Calculated properties

We ran PET-OMat-S (machine-learned potential) on Mg2AsI [R3m] and found that its bulk modulus is 18 GPa.
When SnGe3Se4 [C2/m] is calculated with PET-MAD-S 1.6 (machine-learned potential), the bulk modulus is 51 GPa.
We ran PBEsol on the strontium magnesium silicide SrMgSi [P4/nmm] and found that its bulk modulus is 45 GPa.
When half-Heusler ScPtSb is calculated with PBEsol, the bulk modulus is 125 GPa.